First-principles data

Calculations on rock-salt LaTe [Fm-3m] with r2SCAN+SOC yield a DOS near E_F (about ±0.4 eV) of 0.653 states/eV per atom.

Calculations on Ba2PdCuN [P4/mmm] with hybrid DFT (HSE06) yield a DOS near E_F (about ±0.4 eV) of 0.143 states/eV per atom.